Y6Au5Sn intermetallic (Cmmm, No. 65) by optPBE-vdW => DOS within ~0.4 eV of E_F 0.748 states/eV per atom
Ba4AuGa (P4/mmm), La substituting for Ba (next to 5 Ba and 4 Ga), 1 in 16 by vdW-DF-cx => DOS within ~0.4 eV of E_F 0.897 states/eV per atom
tantalum nickel boride (Ta8NiB6) (C2/m, No. 12), far pair by DFT (r2SCAN) => DOS within ~0.4 eV of E_F 0.393 states/eV per atom, pairwise interaction energy ΔE_int (positive = repulsive) -0.339 eV
magnesium vanadium oxide (MgV2O4) (I4_1/amd, No. 141), Nb replacing Mg, 1 in 4 by r²SCAN+D3(BJ) (remark: not the ground state; doubtful: the cell's symmetry or starting geometry may have kept it from a lower structure) => DOS within ~0.4 eV of E_F 0.443 states/eV per atom
Ru2ZnAl3 (P4/mmm), Ag substituting for Zn, 1 in 4 by WC (remark: doubtful) => DOS within ~0.4 eV of E_F 0.326 states/eV per atom
calcium palladium copper phosphide (Ca2PdCuP2) (P-6m2, No. 187) by DFT (r2SCAN) => DOS within ~0.4 eV of E_F 0.307 states/eV per atom
Mg2RhSn intermetallic (P6_3/mmc, No. 194) by hybrid DFT (HSE06) (remark: doubtful) => DOS within ~0.4 eV of E_F 0.302 states/eV per atom
ScZr3Zn8 intermetallic (P3m1, No. 156), neutral Zr vacancy (next to 1 Sc, 12 Zn and 3 Zr), 36-atom cell by hybrid DFT (HSE06) => DOS within ~0.4 eV of E_F 0.683 states/eV per atom
MgRh2PdB (P4/mmm) by DFT (r2SCAN) => DOS within ~0.4 eV of E_F 0.737 states/eV per atom
rock salt TaC, Ti replacing Ta, 1 in 27 by DFT-PBEsol => DOS within ~0.4 eV of E_F 0.306 states/eV per atom
La2Pd3InSn4 intermetallic (P-4m2, No. 115), neutral In-on-Sn antisite (site 1 of 3), 30-atom cell by r²SCAN+SOC => DOS within ~0.4 eV of E_F 0.371 states/eV per atom
Ni5Ge2 (Cccm), neutral Ni-on-Ge antisite, 28-atom cell by mBEEF => DOS within ~0.4 eV of E_F 0.885 states/eV per atom
hexagonal ZrO by r²SCAN+rVV10 => DOS within ~0.4 eV of E_F 0.051 states/eV per atom
InAlPSb (P3m1), neutral Sb-on-In antisite, 36-atom cell by hybrid DFT (HSE06) => DOS within ~0.4 eV of E_F 0.062 states/eV per atom
Sr2PdAg3Zn4 (P-4m2) by AM05 => DOS within ~0.4 eV of E_F 0.474 states/eV per atom
MnFe6Pt2Ni intermetallic (P4mm, No. 99), Co replacing Fe (next to 8 Fe and 4 Ni), 16.7% Co by WC => DOS within ~0.4 eV of E_F 1.077 states/eV per atom, DOS spin polarization near E_F -26.05 %, total magnetization of the cell 14.99 Bohr magnetons, highest spin moment of any atom 2.791 Bohr magnetons